According to HSE12, a (11-20) slab of FeCo4Ni (P3m1, No. 156) (4.9 Å thin film) (remark: doubtful: the cells may differ in a second way, such as a distortion that only some of them made, so their differences needn't come from the stated change) has a net magnetic moment μ of 2.03 μB/atom.
At the DFT-r2SCAN level, an isolated sheet of ordered W0.2Mo0.8S2 (Cm, No. 8) (thickness 1 layer) shows a m_e* of 0.42 m_0.